Simulation summary

Within HSE06 (partly with r2SCAN force constants) + T-matrix, Ge on Al's site in alpha-Al2O3 in R-3c (charge -1) (remark: not checked against measurements; the defect's scattering is probably a little low; a charged defect's resonance can depend on the cell's size) is found to have a lowest resonant phonon-scattering frequency (sharp or broad, from the scattering phase shifts) of 4.0 THz.

A Zn atom (in C2H5Zn; bonded to C, and to As of the surface) of the adsorbed product of the step ZnEt2 → ZnEt* + Et* on bare InAs(110) (coverage 0.64 per nm²) was studied in HSE06 ΔSCF on r2SCAN+rVV10 geometries (remark: not checked against measurements; the product may have lower forms), where its core-level Zn 2p3/2 binding-energy shift (relative to Zn bonded to 2 C in gaseous ZnEt2) equals -1.14 eV.

Within ωB97M-V//ωB97X-D3(BJ), the reactant complex of the gas-phase abstraction MoH2(EtCp)2 + O → MoH(EtCp)2 + OH (on the triplet surface) (remark: not checked against measurements) is found to have an enthalpy at 298 K relative to the separated reactants of -117.9 kJ/mol.

Within r2SCAN + Boltzmann transport, LuCu₂ intermetallic in Imma (remark: this method missed its lab check) is found to have an electron mean free path at 295 K, as ρλ over the phonon-limited resistivity (along a) of 6.33 nm, an electron mean free path at 295 K, as ρλ over the phonon-limited resistivity (along b) of 6.87 nm, an electron mean free path at 295 K, as ρλ over the phonon-limited resistivity (along c) of 5.75 nm, a current-weighted electron mean free path at 295 K (along a) of 7.31 nm, a current-weighted electron mean free path at 295 K (along b) of 7.89 nm and a current-weighted electron mean free path at 295 K (along c) of 6.42 nm.

The reaction O-H* + O-AlMe(OiPr)* → (O)2Al(OiPr)* + CH4 (later ligand exchange; following O-H* + AlMe2(OiPr) → O-AlMe(OiPr)* + CH4; the grafted Al is bonded to one O and one OH of the surface) on Si(100)-(2×1), with one OH and one H on each dimer, and every OH on the same side of the row (1.18 nm² cell) was studied in HSE06-D3(BJ)//r2SCAN+rVV10 (remark: r2SCAN+rVV10 missed its lab check on barriers), where its activation barrier equals 0.86 eV and its reverse barrier (from an intermediate) equals 1.28 eV.

Within rev-vdW-DF2, Co(tmeda)Cl2 adsorbed on Co/Si-terminated CoSi(100) precovered with 20.5 Co per nm² (1.56 nm² cell, tmeda: tetramethylethylenediamine) (remark: this method missed its lab check on clean surfaces; an adsorbed state may be short-lived; it may split as it lands) is found to have an adsorption energy (negative if bound) of -3.24 eV.

Within optB88-vdW//rev-vdW-DF2, the dissociation of adsorbed HCHO into adsorbed HCO and H on the Rh(111) surface precovered with 1.9 MeCp ligands per nm² (A = 1.57 nm²) (remark: the same calculation in rev-vdW-DF2 missed its lab check on clean surfaces' barriers) is found to have an activation barrier from the adsorbed reactant of 0.16 eV and a reverse activation barrier from the separately adsorbed products of 0.64 eV.

Within r2SCAN+rVV10, the band of the W-C stretch of C bonded to O and W (2 modes per cell) at the reacting site before the step W(CO)5* → W(CO)4* + CO* (earlier: W(CO)6 dissociates at its bond to CO) on clean Ru(0001) (simulation cell of 1.0 nm²) (remark: such values missed their lab check in r2SCAN+rVV10) is found to have a harmonic wavenumber (intensity-weighted mean) of 402 cm-1.

WF₆ adsorbed on the Cl-precovered (6.4 nm⁻²), Si-terminated (112) surface of tetragonal WSi₂ (A = 1.24 nm²) was studied in rev-vdW-DF2 (remark: the surface itself rearranges; the layer has a lower arrangement that the search missed; may include a further rebuilding of the surface), where its longest W-F bond length within the adsorbate equals 1.86 Å.

Within optB86b-vdW on r2SCAN geometries, a substitutional Zn impurity at the N site (Zn_N) in vanadium nitride in P6̄m2 (element-rich limits at μ_i = μ_i(pure element) or where a vacancy formation energy reaches zero, other compounds neglected) (remark: not checked against measurements; a structure wasn't relaxed in its final electronic state) is found to have a solution energy (V-rich, Zn from bulk Zn) of 6.54 eV and a solution energy (N-rich, Zn from bulk Zn) of 9.27 eV.

Within HSE06, interstitial Mn in zinc-blende SiGe in F-43m (an ordered alloy, charge +2, spin 5/2, about Td symmetry, nucleus: Mn with 4 Si at 2.51 to 2.52 Å and 6 Ge at 2.83 Å, part of the defect and with the most spin) is found to have a net spin on the atom (in its Voronoi cell) of 4.266 electrons, a net s spin on the atom (in its PAW sphere) of 0.029 electrons, a net p spin on the atom (in its PAW sphere) of 0.029 electrons and a net d spin on the atom (in its PAW sphere) of 4.077 electrons.

Within PBEsol, GaN with dual cation substitution by Mg (25%) and Mo (8.33%) in the layered-hexagonal (h-BN-type) phase, layers held planar (fully relaxed, single Ga₃₂Mg₁₂Mo₄N₄₈ SQS) (remark: not checked against measurements; an electronic state is unsure) is found to have a lattice constant a of 3.404 Å and a lattice constant c of 4.574 Å.